First-principles data

## V4W2O11N (#8)
DFT (r2SCAN) results
a-axis length: 6.567 angstrom
unit-cell edge length b: 6.528 angstrom
cell length c: 8.864 angstrom

## CsBH4 (#216)
GW (G₀W₀@r2SCAN) results
calculated direct band gap: 8.781 eV